When the gas-phase ion-pair formation e⁻ + Cu(nacnac)(SMe2) → Cu(SMe2)⁻ (as loosely held pieces) + nacnac⁺ (rearranged) + e⁻ (nacnac: N,N'-dimethyl-2,4-pentanediiminato) is calculated with ωB97M-V//ωB97X-D3(BJ) (remark: not checked against measurements; a ground state's spin is unsure), the thermodynamic threshold energy at 0 K is 7.50 eV.

We ran DFT (r2SCAN) on ZnSe (space group F-43m) doped with 6.9×10²⁰ cm⁻³ Br occupying 3.12% of the Se sublattice (regularly spaced neutral dopants, constrained to the pristine r2SCAN cell, no SO coupling) (remark: not checked against measurements) and found that its host-core-aligned shift of the valence band maximum (VBM) with doping is -0.064 eV, its band-unfolding weight of the VBM state is 97 %, its Br contribution to the valence band maximum is 0.8 %, its host-core-aligned shift of the conduction band minimum (CBM) with doping is -0.069 eV, its unfolded spectral weight of the conduction band minimum is 99 % and its Br share of the CB edge is 1.1 %.

We ran r2SCAN+rVV10 on the band of the Hf-O stretch of OH bonded to Hf (one mode per cell) at the reacting site after the step O-H* + RuCp2 → O-Ru(C5H5)* + CpH on hydroxylated m-HfO2(-111) with 2.3 terminal and 2.3 bridging OH groups per nm² (in-plane cell area of 1.3 nm²) (remark: the product may have lower forms; less sure, as it couples to atoms that were held) and found that its proportion of the band due to the named motion is 76 %.

We ran DFT (PBEsol) on a single hafnium adatom at an A-type step, with its square microfacet, on Ru(0001) and found that its nearest-neighbor Ru distance at the step foot is 2.56 Å, its Bader charge at the step's foot is 1.21 e and its magnitude of the Hirshfeld spin moment at the step's foot is 0.00 Bohr magnetons.

When the reaction RuO4* → RuO3* + O* on Ru/Si-terminated CsCl-type RuSi(110) precovered with 14.4 Si per nm² (in-plane cell area 0.97 nm²) is calculated with RPBE//rev-vdW-DF2 (remark: the surface itself rearranges; the layer rearranges into a higher form than its reference, and a lower one may exist; it may split as it lands; the barrier may be far too high, as the top wasn't joined to the reactant; no saddle, as the path falls straight to the products; further bonds break past the saddle), the E_max(proposed path) − E(adsorbed reactant) is 0.46 eV.

When Hf on Si's site next to Hf on Si's site in alpha-quartz SiO2 (P3221) (charge +1, spin 1/2, about C1 symmetry, nucleus: Si with 4 O at 1.59 to 1.63 Å, 3.53 Å from the atom with the most spin) is calculated with hybrid DFT (HSE06) (remark: the isotropic part lacks core polarization), the weakest principal silicon-29 hyperfine coupling is 2.21 MHz, the intermediate-magnitude principal value of the ²⁹Si hyperfine tensor is 3.29 MHz and the ²⁹Si HF tensor principal value Aii (largest in magnitude) is 3.65 MHz.

We ran r2SCAN+rVV10 on an unsupported (001) nanosheet comprising 3 cationic layers of orthorhombic Pca21-ZrO2 (polarization along c, per 27 Å² cell: 2 H2O on each side, 1 H⁺ removed from the positive side and added to the negative side) (remark: not checked against measurements; the bare film is only metastable; sensitive to the arrangement of H) and found that its change in ionization potential relative to the bare film (from the bulk VBM, averaged over both surfaces) is -1.44 eV.

When a Ga atom (bonded to 4 O; to 5 O without the defect; 3.53 Å from the defect) at an O vacancy holding two H (charge 0; as two H on metals; the missing O was bonded to 2 Ga and 1 Zn; nearest metals Ga at 1.8 Å, Ga at 2.4 Å, Zn at 2.6 Å, Ga at 3.0 Å and Ga at 3.6 Å) in amorphous In-Ga-Zn oxide (In:Ga:Zn = 1:4:1) is calculated with DFT (r2SCAN) (remark: not checked against measurements; a learned potential made the glass; includes a lasting rearrangement of the glass; with the core hole its sign may differ), the Ga 1s binding energy shift without final-state effects, relative to the Ga average in the defect-free film is 0.34 eV and the ΔEB(Ga 1s, initial state) with respect to the same site in the defect-free cell is 0.36 eV.

When Zn_4 cluster on Si(100)-(2×1) with H on both dimer atoms, one apiece (lowest-energy structure found, unreacted with the surface) is calculated with DFT (PBEsol) (remark: the same calculation in r2SCAN+rVV10 missed its lab check), the Eb = [n E_adatom/slab − E_cluster/slab − (n − 1) E_slab]/n is 0.22 eV, the adatom detachment energy (one atom, final state an isolated adatom) is 0.28 eV, the formation energy per atom relative to the bulk metal is 1.00 eV, the binding energy per atom relative to free atoms (positive = bound) is 0.58 eV and the binding energy relative to separate adsorbed clusters of 2 and 2 atoms (positive if bound) is 0.38 eV.

We ran DFT (r2SCAN) on Si on Al's site next to interstitial H in α-Al2O3 (R-3c) (net spin 1 μB at charge +1 and 0 μB at charge 0, in a metastable form at charge +1) (remark: one charge is never the lowest (negative U); such values missed their lab check) and found that its emission FWHM at 0 K for hole capture in charge state 0 is 0.81 eV.

We ran DFT (r2SCAN) on Pt2Si (I4/mmm) and found that its DOS_bulk(EF) is 0.236 states/(eV atom).

We ran transition-state theory on HSE06-D3(BJ)//r2SCAN+rVV10 on the reaction H(g) + F* → HF(g) (abstraction by a radical) at a surface C atom on diamond (111) face with all other surface sites capped by H atoms (adjacent C-H group, surface supercell of 0.88 nm²) (remark: r2SCAN+rVV10 missed its lab check on barriers) and found that its common logarithm of the barrier-crossing frequency per free site, in s⁻¹, from the gas at 1 Torr and 700 °C is 1.2, its common logarithm of the barrier-crossing frequency per free site, in s⁻¹, from the gas at 1 Torr and 900 °C is 2.0 and its common logarithm of the barrier-crossing frequency per free site, in s⁻¹, from the gas at 1 Torr and 1100 °C is 2.6.

We ran ωB97M-V//r2SCAN+rVV10 on the reaction Sn(acnac)* + 3 F* → Sn vacancy + SnF3(acnac)(g) (acnac = 4-iminopent-2-en-2-olate) at a top Sn atom (originally bonded to 6 F) on SnF4(001) surface (surface area of 1.65 nm² per cell) (remark: not checked against measurements) and found that its E_des of the etch product is 4.47 eV.

When the reaction hfac* + N2H4* → Hhfac* + NH2NH* on Ir(100) (Hhfac: hexafluoroacetylacetone (enol), hfac: hexafluoroacetylacetonate) is calculated with optB88-vdW//rev-vdW-DF2 (remark: the same calculation in rev-vdW-DF2 missed its lab check), the E_act vs. separately adsorbed reactants is 0.35 eV.

We ran DFT (r2SCAN) on fcc Rh Σ7 (321)[-111] symmetrical tilt boundary containing Sn (solute swapped for a Rh atom 0.5 Å from the plane of the boundary, one per 0.81 nm² of boundary area) (remark: this method missed its lab check) and found that its E_seg relative to a substitutional site in bulk Rh (negative if bound) is -0.18 eV.

When nickel interstitial in amorphous HfSiO4 (q = +1, average of the lowest-energy sites of the cells) is calculated with DFT (r2SCAN) (remark: this method missed its lab check; a learned potential made the glass), the nearest-neighbor distance of Ni is 1.94 Å.

We ran r2SCAN+rVV10//rev-vdW-DF2 on the conversion of Ta(CH₃O)(NH₂)* + H* to Ta(NH₂)* + CH₃OH* on the N termination of ε-TaN(10-11) (remark: this method puts whole depositions too far uphill) and found that its surface reaction energy ΔE, each adsorbate in its own cell is 2.05 eV.

We ran DD-r2SCAN + one-dimensional multiphonon theory with HSE06 coupling on the complex formed by F at an interstitial site and Fe on the Ga site in wurtzite GaN (P6_3mc, #186) (total spin moment of 4 μB in the 0 charge state and 5 μB in the -1 charge state) (remark: the same atoms are lower as another defect; from an extrapolated curve; near or past the s-wave limit, so it only shows fast capture; such values missed their lab check badly, and real capture can be far faster) and found that its direct multiphonon-emission cross section for valence-band hole capture at 300 K, q = -1 is 2.2e-14 cm².

When surface-bound SiBr2I2 on silicon-terminated Mo5Si3(110) is calculated with optB88-vdW//rev-vdW-DF2 (remark: the same calculation in rev-vdW-DF2 missed its lab check), the adsorption energy E_ads (negative = bound) is -2.44 eV and the energy of formation from HBr(g), SiH4(g), HI(g) and H2(g) is -5.34 eV.

We ran RPBE//rev-vdW-DF2 on the reaction MoCp2Cl2* → Mo(cyclo[CCHCHCHCH])CpCl2* + H* on Mo(110) precovered with 5.7 CH3 per nm² (1.75 nm² cell) (remark: any barrier to entering the layer is left out) and found that its transition-state energy relative to the gas-phase reactant is 1.67 eV.